Calculated properties

Within PBE+U, Al2VO5 (I41/amd) is found to have a ΔE_f of -2.93 eV per atom. Within PBE+U, MnFCl (F-43m) (remark: not the ground state) is found to have a cell volume per atom of 16.9 Å3/atom.